Computed values

Task: estimate the DFT-r2SCAN result for tetragonal calcium nickel copper germanide (CaNiCuGe₂) (I4̄m2, tetragonal).
Answer: ⟨V_Bader⟩(Ca) 13.4 Å3, ⟨V_Bader⟩(Ni) 15.1 Å3, ⟨V_Bader⟩(Cu) 14.7 Å3 and ⟨V_Bader⟩(Ge) 20.4 Å3

Task: estimate the DFT-r2SCAN result for rhombohedral Sc-Hf-Zn compound Sc₂Hf₃Zn₂ (R3m, rhombohedral).
Answer: ⟨V_Bader⟩(Sc) 12.8 Å3, ⟨V_Bader⟩(Hf) 22.8 Å3 and ⟨V_Bader⟩(Zn) 23.9 Å3

Q: What does r2SCAN+U give for rhombohedral TiSb₃(PO₄)₆ (R3, rhombohedral)?
A: The ⟨V_Bader⟩(Ti) is 6.8 Å3, the ⟨V_Bader⟩(Sb) is 9.4 Å3, the ⟨V_Bader⟩(P) is 2.8 Å3 and the ⟨V_Bader⟩(O) is 16.0 Å3.

Task: estimate the r2SCAN+rVV10 result for monoclinic copper platinum telluride (CuPtTe₄) (P2/m, monoclinic).
Answer: ⟨V_Bader⟩(Cu) 13.5 Å3, ⟨V_Bader⟩(Pt) 20.3 Å3 and ⟨V_Bader⟩(Te) 30.4 Å3

Q: What does DFT-r2SCAN give for tetragonal thorium copper silicide (ThCu₄Si₃) (P4/mmm, tetragonal)?
A: The ⟨V_Bader⟩(Th) is 21.1 Å3, the ⟨V_Bader⟩(Cu) is 13.6 Å3 and the ⟨V_Bader⟩(Si) is 16.1 Å3.

Task: estimate the DFT-r2SCAN result for hexagonal barium zinc ruthenium oxide (Ba₃ZnRu₂O₉) (P6₃/mmc, hexagonal).
Answer: ⟨V_Bader⟩(Ba) 21.9 Å3, ⟨V_Bader⟩(Zn) 8.4 Å3, ⟨V_Bader⟩(Ru) 9.7 Å3 and ⟨V_Bader⟩(O) 12.4 Å3

Q: What does DFT-r2SCAN give for monoclinic LiTaO₂F₂ (P2₁/c, monoclinic)?
A: The ⟨V_Bader⟩(Li) is 3.2 Å3, the ⟨V_Bader⟩(Ta) is 8.9 Å3, the ⟨V_Bader⟩(O) is 13.9 Å3 and the ⟨V_Bader⟩(F) is 14.0 Å3.

Q: What does r2SCAN+rVV10 give for RhVSe4 (Pmn21)?
A: The ⟨V_Bader⟩(Rh) is 14.7 Å3, the ⟨V_Bader⟩(V) is 9.4 Å3 and the ⟨V_Bader⟩(Se) is 24.5 Å3.

Task: estimate the DFT-r2SCAN result for monoclinic hafnium manganese silicide (Hf₂Mn₃Si₄) (P2₁/c, monoclinic).
Answer: ⟨V_Bader⟩(Hf) 13.7 Å3, ⟨V_Bader⟩(Mn) 11.6 Å3 and ⟨V_Bader⟩(Si) 17.0 Å3

Task: estimate the DFT-r2SCAN result for orthorhombic Ca₃Ga₂GeSi (Imm2, orthorhombic).
Answer: ⟨V_Bader⟩(Ca) 15.3 Å3, ⟨V_Bader⟩(Ga) 24.6 Å3, ⟨V_Bader⟩(Ge) 35.9 Å3 and ⟨V_Bader⟩(Si) 35.3 Å3

Q: What does DFT-r2SCAN give for tetragonal Sr-Mg-Ga compound SrMg₉Ga₂ (I4₁/amd, tetragonal)?
A: The ⟨V_Bader⟩(Sr) is 23.7 Å3, the ⟨V_Bader⟩(Mg) is 14.2 Å3 and the ⟨V_Bader⟩(Ga) is 56.4 Å3.

Q: What does DFT-r2SCAN give for orthorhombic lead uranium oxide (PbUO₄) (Pbcm, orthorhombic)?
A: The ⟨V_Bader⟩(Pb) is 21.2 Å3, the ⟨V_Bader⟩(U) is 14.4 Å3 and the ⟨V_Bader⟩(O) is 14.1 Å3.

Q: What does DFT-r2SCAN give for orthorhombic molybdenum iron boride (MoFeB) (Pnma, orthorhombic)?
A: The ⟨V_Bader⟩(Mo) is 12.7 Å3, the ⟨V_Bader⟩(Fe) is 9.7 Å3 and the ⟨V_Bader⟩(B) is 9.1 Å3.

Task: estimate the DFT-r2SCAN result for orthorhombic W-Co-Ir compound WCoIr₂ (Amm2, orthorhombic).
Answer: ⟨V_Bader⟩(W) 12.5 Å3, ⟨V_Bader⟩(Co) 10.5 Å3 and ⟨V_Bader⟩(Ir) 15.9 Å3

Q: What does DFT-r2SCAN give for rhombohedral yttrium carbide (Y₃C₂) (R3̄c, rhombohedral)?
A: The ⟨V_Bader⟩(Y) is 17.2 Å3 and the ⟨V_Bader⟩(C) is 23.4 Å3.

Task: estimate the DFT-r2SCAN result for Zr4PN3 (P63/mmc).
Answer: ⟨V_Bader⟩(Zr) 12.1 Å3, ⟨V_Bader⟩(P) 20.9 Å3 and ⟨V_Bader⟩(N) 13.0 Å3

Q: What does DFT-r2SCAN give for tetragonal Ba-Mg-Au compound BaMg₄Au₄ (P4₂/nmc, tetragonal)?
A: The ⟨V_Bader⟩(Ba) is 28.8 Å3, the ⟨V_Bader⟩(Mg) is 7.1 Å3 and the ⟨V_Bader⟩(Au) is 37.8 Å3.

Task: estimate the DFT-r2SCAN result for orthorhombic KNaSiF₆ (Pnma, orthorhombic).
Answer: ⟨V_Bader⟩(K) 18.9 Å3, ⟨V_Bader⟩(Na) 8.6 Å3, ⟨V_Bader⟩(Si) 2.3 Å3 and ⟨V_Bader⟩(F) 14.9 Å3

Q: What does DFT-r2SCAN give for LaPt5Ga2 (Immm)?
A: The ⟨V_Bader⟩(La) is 20.4 Å3, the ⟨V_Bader⟩(Pt) is 19.7 Å3 and the ⟨V_Bader⟩(Ga) is 11.3 Å3.

Task: estimate the DFT-r2SCAN result for FrTlF3 (Fm-3m).
Answer: ⟨V_Bader⟩(Fr) 40.8 Å3, ⟨V_Bader⟩(Tl) 20.8 Å3 and ⟨V_Bader⟩(F) 16.7 Å3

Q: What does DFT-r2SCAN give for trigonal CoGaIO₆ (P3̄1c, trigonal)?
A: The ⟨V_Bader⟩(Co) is 9.5 Å3, the ⟨V_Bader⟩(Ga) is 6.9 Å3, the ⟨V_Bader⟩(I) is 8.5 Å3 and the ⟨V_Bader⟩(O) is 12.1 Å3.

Task: estimate the DFT-r2SCAN result for Na4YSc3Se8 (R-3m).
Answer: ⟨V_Bader⟩(Na) 9.5 Å3, ⟨V_Bader⟩(Y) 14.7 Å3, ⟨V_Bader⟩(Sc) 10.9 Å3 and ⟨V_Bader⟩(Se) 36.6 Å3

Task: estimate the DFT-r2SCAN result for monoclinic Pd-Ag-Ga compound Pd₆Ag₃Ga (P2₁/m, monoclinic).
Answer: ⟨V_Bader⟩(Pd) 16.1 Å3, ⟨V_Bader⟩(Ag) 15.8 Å3 and ⟨V_Bader⟩(Ga) 11.2 Å3

Task: estimate the DFT-r2SCAN result for hexagonal scandium nickel silicide (ScNi₃Si₂) (P6/mmm, hexagonal).
Answer: ⟨V_Bader⟩(Sc) 10.9 Å3, ⟨V_Bader⟩(Ni) 13.6 Å3 and ⟨V_Bader⟩(Si) 12.7 Å3

Q: What does DFT-r2SCAN give for hexagonal titanium beryllium antimonide (Ti₆BeSb₂) (P6̄2m, hexagonal)?
A: The ⟨V_Bader⟩(Ti) is 13.4 Å3, the ⟨V_Bader⟩(Be) is 16.2 Å3 and the ⟨V_Bader⟩(Sb) is 29.6 Å3.

Q: What does r2SCAN+rVV10 give for monoclinic barium titanium telluride (Ba₂TiTe₄) (P2₁/m, monoclinic)?
A: The ⟨V_Bader⟩(Ba) is 29.4 Å3, the ⟨V_Bader⟩(Ti) is 12.3 Å3 and the ⟨V_Bader⟩(Te) is 48.1 Å3.

Q: What does r2SCAN+U give for cubic potassium molybdenum fluoride (K₃MoF₆) (Fm3̄m, cubic)?
A: The ⟨V_Bader⟩(K) is 21.2 Å3, the ⟨V_Bader⟩(Mo) is 12.5 Å3 and the ⟨V_Bader⟩(F) is 17.9 Å3.

Q: What does DFT-r2SCAN give for orthorhombic Sc-Hf-Ir compound Sc₂HfIr₃ (Cmmm, orthorhombic)?
A: The ⟨V_Bader⟩(Sc) is 9.5 Å3, the ⟨V_Bader⟩(Hf) is 12.1 Å3 and the ⟨V_Bader⟩(Ir) is 23.4 Å3.

Q: What does r2SCAN+rVV10 give for SrZnSb (C2/m)?
A: The ⟨V_Bader⟩(Sr) is 21.0 Å3, the ⟨V_Bader⟩(Zn) is 21.2 Å3 and the ⟨V_Bader⟩(Sb) is 45.1 Å3.

Task: estimate the DFT-r2SCAN result for tetragonal Ni-Ir-Pt compound NiIr₂Pt (I4̄m2, tetragonal).
Answer: ⟨V_Bader⟩(Ni) 9.6 Å3, ⟨V_Bader⟩(Ir) 14.9 Å3 and ⟨V_Bader⟩(Pt) 15.1 Å3

Task: estimate the r2SCAN+rVV10 result for Gd6RhCl10 (P-1).
Answer: ⟨V_Bader⟩(Gd) 18.3 Å3, ⟨V_Bader⟩(Rh) 32.8 Å3 and ⟨V_Bader⟩(Cl) 32.6 Å3

Task: estimate the DFT-r2SCAN result for cubic cobalt manganese sulfide (Co₅MnS₈) (F4̄3m, cubic).
Answer: ⟨V_Bader⟩(Co) 9.9 Å3, ⟨V_Bader⟩(Mn) 13.0 Å3 and ⟨V_Bader⟩(S) 19.4 Å3